Calculated properties

Sc4AlN5 (scandium aluminum nitride) [Immm, #71]
functional: r2SCAN meta-GGA
ρ: 4.253 g/cm³
⟨dNN⟩: 2.176 Å
unit-cell edge length a: 3.114 Å
b-axis length: 4.459 Å
cell length c: 15.57 Å
⟨dNN⟩ (Al site, 6-fold coordination): 2.155 Å

HfZrS4 [P21/m]
functional: GGA-PBEsol
ρ: 5.642 g/cm³
⟨dNN⟩: 2.548 Å
unit-cell edge length a: 6.511 Å
b-axis length: 3.762 Å
cell length c: 10.06 Å
angle between the a and c axes of the conventional cell: 108.1 degrees

MnTe (manganese telluride) [R-3m, #166]
functional: GGA-PBE
ρ: 6.281 g/cm³
⟨dNN⟩: 2.890 Å
unit-cell edge length a: 4.080 Å
cell length c: 10.04 Å
⟨dNN⟩ (Te site, 6-fold coordination): 2.890 Å
experiment: MnTe (hexagonal, P63/mmc): density 6 g/cm³ (298 K)

YGa2Al3N6 (yttrium gallium aluminum nitride) [Cm, #8]
functional: GGA-PBEsol
ρ: 4.631 g/cm³
⟨dNN⟩: 1.921 Å
unit-cell edge length a: 5.656 Å
b-axis length: 9.776 Å
cell length c: 5.102 Å
angle between the a and c axes of the conventional cell: 90.10 degrees

InGaAlN3 [P3m1]
functional: GGA-PBE
ρ: 5.502 g/cm³
⟨dNN⟩: 1.962 Å
unit-cell edge length a: 3.297 Å
cell length c: 16.26 Å
⟨dNN⟩ (In site, 4-fold coordination): 2.128 Å

pyrochlore La2Ti2O7, +1.5% uniaxial strain parallel to [110]
functional: r2SCAN meta-GGA
ρ: 5.648 g/cm³
⟨dNN⟩: 2.065 Å
shortest center-to-vertex distance in the Ti coordination polyhedron: 1.985 Å
first-shell Ti bond distance (max.): 2.019 Å
mean lateral strain ε_lat: -0.415 %
experiment: unstrained La2Ti2O7 (monoclinic layered perovskite, P21): density 5.78 g/cm³ (theoretical density from unit cell)

PbGeSi2O8 [C2, #5]
functional: r2SCAN meta-GGA
ρ: 4.296 g/cm³
⟨dNN⟩: 1.672 Å
unit-cell edge length a: 6.976 Å
b-axis length: 6.987 Å
cell length c: 7.359 Å
angle between the a and c axes of the conventional cell: 90.23 degrees

zinc-blende HgSe, (001) plane strained biaxially by +0.75%
functional: r2SCAN meta-GGA
ρ: 7.830 g/cm³
⟨dNN⟩: 2.680 Å
shortest center-to-vertex distance in the Hg coordination polyhedron: 2.680 Å
first-shell Hg bond distance (max.): 2.680 Å
ε⊥ (normal to the (001) plane): -1.183 %
experiment: unstrained HgSe (zinc blende, F-43m): density 8.11 g/cm³

intermetallic Au3In4Sn2 [P-3m1, #164], P-3m1-type order, 33% pairs of dissimilar atoms
functional: r2SCAN meta-GGA
ρ: 9.814 g/cm³
⟨dNN⟩: 2.857 Å
unit-cell edge length a: 4.653 Å
cell length c: 11.62 Å

ZnSn4SeTe4 [I4mm]
functional: GGA-PBE
ρ: 6.177 g/cm³
⟨dNN⟩: 2.970 Å
unit-cell edge length a: 4.435 Å
cell length c: 30.87 Å
⟨dNN⟩ (Zn site, 6-fold coordination): 3.044 Å

In2B3N3As2 [Cm, #8], under an applied pressure of 5 GPa
functional: GGA-PBE
ρ: 5.715 g/cm³
⟨dNN⟩: 1.743 Å
average As-site bond length (first coordination sphere): 2.100 Å

B3P2As [Cm, #8]
functional: r2SCAN meta-GGA
ρ: 3.812 g/cm³
⟨dNN⟩: 1.973 Å
unit-cell edge length a: 12.15 Å
b-axis length: 3.246 Å
cell length c: 7.785 Å
angle between the a and c axes of the conventional cell: 106.2 degrees